Calculated properties

We ran LAK + Landauer transport on Ti at the Σ9 (114)[1-10] symmetric tilt grain boundary in bcc Mo (substituting for Mo, 4.75 solute atoms per nm²) (remark: the same calculation in r2SCAN missed its lab check on pure metals' clean boundaries; may not be converged) and found that its impurity-induced excess boundary resistance (resistance × area) is 0.024 fΩ m², its RA is 0.983 fΩ m², its mean electron reflection probability is 53.8 % and its Landauer conductance per unit cross-sectional area is 0.5476 ×10¹⁵ S/m².
When the S-doped Σ13 (431)[1̄11] symmetric tilt GB in fcc Cu (substitutional at Cu site, 1.02 solute atoms/nm²) is calculated with PBEsol + Landauer transport (remark: the same calculation in r2SCAN missed its lab check on pure metals' clean boundaries; may not be converged), the impurity-induced excess boundary resistance (resistance × area) is 0.133 fΩ m², the RA is 0.274 fΩ m², the mean electron reflection probability is 24.1 % and the Landauer conductance per unit cross-sectional area is 0.8791 ×10¹⁵ S/m².